GGA-PBEsol run on monoclinic Be2Zn2STe3 [Pm] finished: theoretical smallest direct gap = 1.066 eV
HSE run on tetragonal GaAlN2 [P4/nmm], at 2.5 GPa finished: theoretical smallest direct gap = 3.758 eV
HSE run on tetragonal HfTiN2O [I4mm], (110) plane strained biaxially by +0.8% finished: theoretical smallest direct gap = 2.484 eV
HSE run on cubic HfOsCoGa [F-43m] (remark: doubtful) finished: theoretical smallest direct gap = 0.427 eV
HSE run on rhombohedral InAl6N7 [R3m] finished: theoretical smallest direct gap = 2.530 eV
HSE12s run on Ga3P2As [Imm2], on the lattice of Al3P2As finished: theoretical smallest direct gap = 2.308 eV
B1WC run on Sr2PbO4-type cadmium orthostannate, [001], [010] shear strain component = +2.4% finished: theoretical smallest direct gap = 1.880 eV
GW (G₀W₀@r²SCAN) run on monoclinic Ba5AsP7 [Cm], lattice fixed to that of Ca5AsP7 finished: theoretical smallest direct gap = 0.827 eV